- MnFe$_3$Co$_2$Ni$_4$ in Pmm2, orthorhombic: PBEsol (remark: doubtful) net magnetic moment μ 1.03 Bohr magnetons per atom
- MnFe$_2$Co$_3$ in Cmmm, orthorhombic: SOGGA net magnetic moment μ 2.03 Bohr magnetons per atom
- Ba$_4$ZrTaRu$_2$O$_{12}$ in R$\bar{3}$m, rhombohedral: BEEF-vdW net magnetic moment μ 0.15 Bohr magnetons per atom
- triiron aluminide in P6$_3$/mmc, hexagonal: MGGAC net magnetic moment μ 1.88 Bohr magnetons per atom [measured: Fe3Al (Fm-3m): saturation moment per atom 1.3 μB]
- WFePt2 in P4/mmm, (110) surface, 5.8 Å film: HSE06 net magnetic moment μ 0.83 Bohr magnetons per atom
- BaCoAuP in P4/nmm, tetragonal: BEEF-vdW net magnetic moment μ 0.11 Bohr magnetons per atom
- MoRh$_2$Co in I4/mmm, tetragonal, (100) surface, film 3.8 angstroms in thickness: r2SCAN+rVV10 net magnetic moment μ 0.48 Bohr magnetons per atom
- Co$_2$NiAg in I4/mmm, tetragonal, (100) surface, film 5.4 angstroms in thickness: PBEsol net magnetic moment μ 1.10 Bohr magnetons per atom
- Rh$_4$Co$_5$ in I4/mmm, tetragonal: HSE06 net magnetic moment μ 1.60 Bohr magnetons per atom
- LaIrCoO$_6$ in P312, trigonal, (11$\bar{2}$0) surface, film 10.1 angstroms in thickness: r2SCAN+rVV10 (remark: doubtful: the run may have ended in a false, metastable or unconverged electronic or spin state) net magnetic moment μ 0.32 Bohr magnetons per atom
- L12 Fe$_3$Ni: r2SCAN net magnetic moment μ 2.29 Bohr magnetons per atom
- Ti$_2$Ni in I4/mmm, tetragonal, (001) surface, film 14.4 angstroms in thickness: r2SCAN net magnetic moment μ 0.55 Bohr magnetons per atom
- VAlO$_3$ in P2$_1$/m, monoclinic, (100) surface, film 4.9 angstroms in thickness: r2SCAN (remark: not the ground state) net magnetic moment μ 0.40 Bohr magnetons per atom
- Hf$_3$TaMn$_2$Au$_{18}$ in I4mm, tetragonal: N12 net magnetic moment μ 0.35 Bohr magnetons per atom
- Mg$_4$Co in C2/c, monoclinic: HSE06 net magnetic moment μ 0.28 Bohr magnetons per atom
- PbCl2-type europium(II) chloride, (010) surface, film 6.6 angstroms in thickness: r2SCAN net magnetic moment μ 2.33 Bohr magnetons per atom
- Fe2Co4InGa in P4/mmm: PBEsol net magnetic moment μ 1.26 Bohr magnetons per atom
- ytterbium orthovanadate in I4$_1$/amd, tetragonal, (110) surface, film 9.9 angstroms in thickness: MS-PBEl (remark: 4f moments left out) net magnetic moment μ 0.00 Bohr magnetons per atom
- CoAlGe in P4/nmm, tetragonal, (100) surface, film 5.8 angstroms in thickness: LDA net magnetic moment μ 0.08 Bohr magnetons per atom
- Co$_5$Si in P4/mmm, tetragonal: HSE06 (remark: doubtful: the cells may be in different spin or electronic states, so their differences needn't come from the stated change) net magnetic moment μ 1.30 Bohr magnetons per atom
- FeCo6Ni2 in Immm, (110) surface, 9.3 Å film: r2SCAN net magnetic moment μ 1.75 Bohr magnetons per atom
- RhCo$_2$Ni$_2$Al$_5$ in P4/mmm, tetragonal, (101) surface, film 11.2 angstroms in thickness: PBEsol net magnetic moment μ 0.09 Bohr magnetons per atom
- SrCeI$_4$ in C2/c, monoclinic: r2SCAN net magnetic moment μ 0.31 Bohr magnetons per atom
- ZrIrFe in Imma, orthorhombic: r2SCAN net magnetic moment μ 0.83 Bohr magnetons per atom
- Fe$_2$IrRh$_6$ in C2/m, monoclinic, (001) surface, film 19.3 angstroms in thickness: PBEsol net magnetic moment μ 0.63 Bohr magnetons per atom
- FePt$_2$ in I4/mmm, tetragonal, (001) surface, film 5.7 angstroms in thickness: MS-B86bl net magnetic moment μ 1.37 Bohr magnetons per atom
- Sc$_4$Ru$_3$Fe in I4/mmm, tetragonal, (100) surface, film 8.9 angstroms in thickness: HSE06 net magnetic moment μ 0.49 Bohr magnetons per atom
- CeTeCl in P4/nmm, (100) surface, 4.4 Å film: r2SCAN net magnetic moment μ 0.33 Bohr magnetons per atom
- TaMn$_4$Al$_3$ in P4/mmm, tetragonal, (110) surface, film 8.5 angstroms in thickness: r2SCAN+rVV10 net magnetic moment μ 1.48 Bohr magnetons per atom
- VMn$_2$Co in Fm$\bar{3}$m, cubic, (110) surface, film 8.0 angstroms in thickness: r2SCAN (remark: doubtful) net magnetic moment μ 1.36 Bohr magnetons per atom
- Pd$_7$Ni$_5$, thin (100)-oriented layer, roughly 11 Å in thickness, outermost Ni sites occupied by Cu: r2SCAN net magnetic moment μ 0.48 Bohr magnetons per atom
- TiMnO4 in P2/c, (001) surface, 4.9 Å film: HSE06 (remark: not the ground state) net magnetic moment μ 0.50 Bohr magnetons per atom